First-principles data

Sc4Rh7P6 in Im-3m / r2SCAN meta-GGA / V/N 14.7 Å³/atom
Sr2P2Se6 in R-3 / r²SCAN with spin–orbit coupling / magnitude of the valence-band spin splitting 0.00 meV / valence-band spin-splitting constant 0.00 eV Å / spin splitting of the conduction band 0.00 meV / linear spin-splitting coefficient of the conduction band 0.00 eV Å